DFT results

trigonal PbFe2Sr3O9 (P-3m1, trigonal)
functional: PET-OMat-S (machine-learned potential)
mean atomic volume: 13.1 Å3/atom